DFT results

amorphous Ga-Zn-O with Ga:Zn = 2:1, Ga atom (bonded to 4 O; 3.98 Å from the defect) at an O vacancy holding one H (charge -1; as H on metal; the missing O was bonded to 3 Ga; nearest metals Ga at 1.7 Å, Ga at 1.8 Å, Ga at 2.2 Å, Zn at 2.9 Å and Ga at 3.1 Å)
functional: HSE06 on r2SCAN geometries
remark: such values missed their lab check; a learned potential made the glass; metals trap two of the electrons
⁷¹Ga quadrupolar coupling constant C_Q: 15.9 MHz

Ga2O3 (amorphous), Ga atom (bonded to 4 O at 1.81 to 1.87 Å), quenched structure 7, no defects
functional: HSE06 on r2SCAN geometries
remark: such values missed their lab check; a learned potential made the glass
⁷¹Ga quadrupolar coupling constant C_Q: 9.9 MHz

amorphous Ga-Zn-O with Ga:Zn = 1:1, Ga atom (bonded to 4 O; 3.40 Å from the defect) at an O vacancy with one H 2.2 Å away (charge -1; as H on metal; the missing O was bonded to 1 Ga and 3 Zn; the metals nearest to the vacant site are Ga at 1.5 Å, Zn at 1.7 Å, Zn at 1.8 Å, Zn at 2.0 Å and Ga at 3.3 Å)
functional: HSE06 on r2SCAN geometries
remark: such values missed their lab check; a learned potential made the glass; metals trap two of the electrons
⁷¹Ga quadrupolar coupling constant C_Q: -19.3 MHz

amorphous In-Ga oxide (In:Ga = 1:1), Ga atom (bonded to 5 O; to 4 O without the defect; 3.93 Å from the defect) at an O vacancy holding one H (charge -1; as H on metal; the missing O was bonded to 1 In and 2 Ga; nearest metals Ga at 2.0 Å, Ga at 2.2 Å, In at 2.3 Å, In at 2.8 Å and In at 3.5 Å)
functional: r2SCAN
remark: such values missed their lab check; a learned potential made the glass; metals trap two of the electrons, and in HSE06 such forms are almost never as stable as charge +1; includes a lasting rearrangement of the glass
⁷¹Ga quadrupolar coupling constant C_Q: -21.3 MHz
EFG asymmetry parameter η: 0.59

amorphous In-Ga-O with In:Ga = 3:1, Ga atom (bonded to 4 O; 3.82 Å from the defect) at an O vacancy with one H 2.3 Å away (charge -1; as H on metal; the missing O was bonded to 4 In; the metals nearest to the vacant site are Ga at 1.6 Å, In at 2.2 Å, In at 2.3 Å, In at 2.6 Å and In at 3.7 Å)
functional: r2SCAN
remark: such values missed their lab check; a learned potential made the glass; it may ionize in a larger cell; metals trap two of the electrons, and in HSE06 such forms are almost never as stable as charge +1
⁷¹Ga quadrupolar coupling constant C_Q: 25.1 MHz
EFG asymmetry parameter η: 0.47

amorphous In-Ga-Zn-O (In:Ga:Zn = 1:4:1), Ga atom (bonded to 4 O; 3.91 Å from the defect) at interstitial H (charge -1; as a hydroxyl; nearest metals In at 2.4 Å, Ga at 2.5 Å, Ga at 2.7 Å, In at 2.8 Å and In at 2.8 Å)
functional: HSE06 on r2SCAN geometries
remark: such values missed their lab check; a learned potential made the glass; metals trap two of the electrons, and in HSE06 such forms are almost never as stable as charge +1; includes a lasting rearrangement of the glass
⁷¹Ga quadrupolar coupling constant C_Q: 22.9 MHz

amorphous In-Ga-Zn-O (In:Ga:Zn = 1:2:1), Ga atom (bonded to 4 O; 2.73 Å from the defect) at interstitial H (charge +1; as a hydroxyl; nearest metals Ga at 2.4 Å, Zn at 2.6 Å, Ga at 2.7 Å, Ga at 3.3 Å and In at 3.4 Å)
functional: r2SCAN
remark: such values missed their lab check; a learned potential made the glass
⁷¹Ga quadrupolar coupling constant C_Q: 9.1 MHz
EFG asymmetry parameter η: 0.89

amorphous In-Ga-Zn oxide (In:Ga:Zn = 2:3:1), Ga atom (bonded to 4 O; to 5 O without the defect; 3.05 Å from the defect) at an O vacancy holding one H (charge -1; as H on metal; the missing O was bonded to 1 In and 2 Ga; nearest metals Ga at 1.7 Å, In at 1.8 Å, Ga at 2.1 Å, Ga at 3.0 Å and Ga at 3.5 Å)
functional: r2SCAN
remark: such values missed their lab check; a learned potential made the glass; the structure isn't a minimum in HSE06; metals trap two of the electrons, and in HSE06 such forms are almost never as stable as charge +1; includes a lasting rearrangement of the glass
⁷¹Ga quadrupolar coupling constant C_Q: 12.3 MHz
EFG asymmetry parameter η: 0.48

amorphous In-Ga-O with In:Ga = 1:2, Ga atom (bonded to 4 O; 3.54 Å from the defect) at interstitial H (charge -1; as H on metal; nearest metals In at 1.8 Å, In at 2.0 Å, Ga at 2.7 Å, Ga at 2.9 Å and Ga at 3.0 Å)
functional: LAK on r2SCAN geometries
remark: such values missed their lab check; a learned potential made the glass; usually not the lowest form at this charge
⁷¹Ga quadrupolar coupling constant C_Q: 25.7 MHz

amorphous Ga-Zn-O with Ga:Zn = 5:1, Ga atom (bonded to 5 O at 1.87 to 2.18 Å), quenched structure 5, no defects
functional: HSE06 on r2SCAN geometries
remark: such values missed their lab check; a learned potential made the glass
⁷¹Ga quadrupolar coupling constant C_Q: -20.9 MHz

amorphous In-Ga-Zn-O (In:Ga:Zn = 3:2:1), Ga atom (bonded to 4 O; 3.99 Å from the defect) at an O vacancy (charge +2; the missing O was bonded to 2 In, 1 Ga and 1 Zn; nearest metals Ga at 2.0 Å, In at 2.1 Å, Zn at 2.2 Å, In at 2.2 Å and In at 3.4 Å)
functional: HSE06 on r2SCAN geometries
remark: such values missed their lab check; a learned potential made the glass
⁷¹Ga quadrupolar coupling constant C_Q: 10.5 MHz

amorphous In-Ga oxide (In:Ga = 1:5), Ga atom (bonded to 4 O at 1.80 to 1.89 Å), defect-free, quenched sample 8
functional: r2SCAN
remark: such values missed their lab check; a learned potential made the glass
⁷¹Ga quadrupolar coupling constant C_Q: -19.3 MHz
EFG asymmetry parameter η: 0.62

amorphous In-Ga-O with In:Ga = 2:1, Ga atom (neighbours O at 1.80, 1.80, 1.86 and 1.88 Å; nearest metal In at 2.91 Å; 2.94 Å from the defect) at an O vacancy (charge +2; the missing O was bonded to 1 In and 2 Ga; nearest metals Ga at 2.6 Å, In at 2.7 Å, In at 2.9 Å, Ga at 2.9 Å and Ga at 3.5 Å)
functional: LAK on r2SCAN geometries
remark: such values missed their lab check; a learned potential made the glass; includes a lasting rearrangement of the glass
⁷¹Ga quadrupolar coupling constant C_Q: 16.4 MHz
EFG asymmetry parameter η: 0.41

amorphous Ga-Zn oxide (Ga:Zn = 1:2), Ga atom (bonded to 4 O at 1.81 to 1.90 Å), defect-free, quenched sample 6
functional: r2SCAN
remark: such values missed their lab check; a learned potential made the glass
⁷¹Ga quadrupolar coupling constant C_Q: 16.7 MHz
EFG asymmetry parameter η: 0.67